First-principles data

optB88-vdW//rev-vdW-DF2 run on reaction W(CH3)* → W* + CH3* on Si-terminated tetragonal WSi2(112) precovered with 14.5 Si per nm², simulation cell of 1.24 nm² in the surface plane (remark: the same calculation in rev-vdW-DF2 missed its lab check on clean surfaces' barriers; the surface itself rearranges; the search may have missed a lower arrangement of the layer) finished: intrinsic activation energy of the surface step, from the adsorbed reactant = 0.82 eV
DD-r2SCAN run on baddeleyite-type HfO2, S_O–Sc_Hf complex, lowest-energy configuration for each charge state (remark: its two charges lie on unlike sites or axes; not checked against measurements) finished: (3+/+) thermodynamic transition level above the valence band edge = 2.10 eV, rate of change with pressure of ET − EV for the (+3/+1) level = 6 meV/GPa, pressure coefficient of the energy separation from the (+3/+1) level up to the CBM = 2 meV/GPa
PBE0-D3(BJ)//ωB97X-D3(BJ) run on gas-phase dissociative ionization e⁻ + Zr(NMe2)3(SMe) → Zr(NMe2)3⁺ + SMe + 2 e⁻ (remark: not checked against measurements) finished: thermodynamic threshold (T = 0 K) = 8.92 eV
LAK on r2SCAN geometries run on a-InGaZnO4 model prepared by cooling at 3 K/ps, O atom (neighbours Ga at 1.90 Å (which has 4 O), Ga at 1.91 Å (4 O), In at 2.31 Å (7 O), In at 2.63 Å (5 O); 2.82 Å from the defect) at an O vacancy holding two H (charge 0; as two H on metals; the missing O was bonded to 2 In and 2 Zn; nearest metals In at 2.0 Å, Zn at 2.0 Å, Zn at 2.2 Å, In at 2.7 Å and Ga at 3.3 Å) (remark: such values missed their lab check; a learned potential made the glass; the sign means little, as η is near 1) finished: ¹⁷O NMR quadrupolar coupling parameter C_Q = -3.23 MHz, quadrupolar asymmetry = 0.97
G0W0@ωB97X-D3(BJ)//ωB97X-D3(BJ) run on gaseous MoMe(CO)2, name: dicarbonyl(methyl)molybdenum (remark: not checked against measurements) finished: binding energy of occupied level 7, counted from the highest, with levels of like energy grouped = 13.8 eV, binding energy of occupied level 8, counted from the highest, with levels of like energy grouped = 14.6 eV, binding energy of occupied level 9, counted from the highest, with levels of like energy grouped = 14.9 eV, binding energy of occupied level 10, counted from the highest, with levels of like energy grouped = 15.4 eV, binding energy of occupied level 11, counted from the highest, with levels of like energy grouped = 17.7 eV, binding energy of occupied level 12, counted from the highest, with levels of like energy grouped = 18.2 eV
harmonic transition-state theory on optB88-vdW//rev-vdW-DF2 run on the reaction PF* → F* + P* on Rh(100) (remark: the same calculation in rev-vdW-DF2 missed its lab check on barriers) finished: log10 kf(200 °C) in s⁻¹ = -0.9, log10 kf(300 °C) in s⁻¹ = 1.6, log10 kf(400 °C) in s⁻¹ = 3.3, lg(k_rev/s⁻¹) at 300 °C, site-normalised, unit coverages = 4.5
HSE06 hybrid DFT run on As replacing Ga near the interface of Al2O3 on As-terminated GaAs(001), 8.1 Å into GaAs from interface 2, lower As-terminated (001) GaAs against Al2O3, site bonded to 4 As (remark: one site in one model; this method missed its lab check) finished: ε_vert(+2→+1) − E_VBM(GaAs) = 0.51 eV, reorganization energy in the final charge state, q = +2 → +1 = 0.18 eV, ε_vert(+1→+2) − E_VBM(GaAs) = 0.16 eV, reorganization energy in the final charge state, q = +1 → +2 = 0.18 eV, offset ΔQ of the potential energy minima in the configuration coordinate diagram, +2/+1 = 2.2 amu^½ Å
r2SCAN+rVV10 run on Gd-substituted polar orthorhombic Hf0.5Zr0.5O2 with Gd on 12.5% of cation sites and 3.12% of the O sites vacant to compensate it, (001) thin film, in-plane biaxial strain 0%, one Hf14Zr14Gd4O62 quasirandom supercell, homogeneous ferroelectric switching along the Pbcm path in which O²⁻ penetrates the cation planes (remark: 4f levels left out) finished: volume per cation at the transition state = 33.95 Å³, calculated bandgap energy (at the transition state) = 3.6 eV